Calculated properties

Calculations on Mo1 S8 V1 W2 [Pmm2] with PBE+D3(BJ) yield a maximum distance from W to its first-shell neighbors of 2.403 Å.